Calculated properties

[r²SCAN] PtAu8 (space group I4/mmm): interband imaginary permittivity ε″ at 3 eV = 8.4, interband imaginary permittivity ε″ at 5 eV = 5.1
[r²SCAN] Si2Y3 (space group P4/mbm, tetragonal): interband imaginary permittivity ε″ at 3 eV = 10, interband imaginary permittivity ε″ at 5 eV = 9.2